Simulation summary

Within hybrid DFT (HSE06), the V_C–Ge_C pair in carbon in No. 227 (charge -1, spin 1/2, about C2h symmetry, nucleus: C with 4 C at 1.52 to 1.55 Å, 2.44 Å from the atom with the most spin, mean of 4 alike) is found to have a ¹³C isotropic hyperfine parameter a_iso of 9.09 MHz, a ¹³C anisotropic hyperfine parameter b (A∥ = a + 2b) of 1.96 MHz, a net spin within the atom's Voronoi cell of 0.013 electrons, a s-orbital spin population in the atom's PAW sphere of 0.002 electrons and an integrated p spin density inside the atomic PAW sphere of 0.009 electrons.
The point defect Ni_Si in 3C-carborundum (3C polytype, charge +1, spin 1/2, about C3v symmetry, nucleus: C with 3 Si at 1.88 Å and 1 Ni at 1.93 Å, 1.93 Å from the atom with the most spin) was studied in hybrid DFT (HSE06), where its ¹³C isotropic hyperfine parameter a_iso equals 66.3 MHz, its ¹³C anisotropic hyperfine parameter b (A∥ = a + 2b) equals 28.0 MHz, its net spin within the atom's Voronoi cell equals 0.279 electrons, its s-orbital spin population in the atom's PAW sphere equals 0.014 electrons and its integrated p spin density inside the atomic PAW sphere equals 0.146 electrons.